r2SCAN+rVV10 gives Na3SmSb2 in Ia-3 (remark: 4f moments left out) a magnetic moment of 0.0 μB per atom.

r2SCAN gives Cu$_3$InO$_6$ in #148 a ρ of 6.01 g/cm^3, an E$_{compound}$ − E$_{competing}$ phases of 238 meV atom⁻¹, a cohesive energy E$_c$ of 3.81 eV/atom and a density of states at the Fermi level of 0.19 per eV per atom.

r2SCAN gives C$_2$Rb$_2$ in #189 a magnetic moment of 0.0 μB per atom.

PBEsol+DMFT at 600 K, paramagnetic gives Ba$_3$CrS$_5$ in #193 a largest DMFT instantaneous local moment m$_{inst}$ along the spin quantisation axis of 3.29 μB, a maximum single-axis long-lived local moment of the paramagnetic phase from DMFT of 3.08 μB and a PM-phase electronic gap within DMFT of 0.0 eV.

r2SCAN gives As$_4$BeGe$_2$Zn in #121 a formation enthalpy of -0.2 eV/atom.

HSE06 predicts that O$_3$PdSr$_2$ in #71 has a calculated minimum direct band gap of 2.31 eV.

HSE06 predicts that CeH₆Y₂ in Immm has a calculated E$_{gap}$ of 0.0 eV.

HSE06 gives BCW in #62 a bulk modulus calculated with the HSE06 hybrid functional of 377 GPa, a G$_{HSE06}$ of 259 GPa and a Young's modulus calculated with HSE06 of 633 GPa.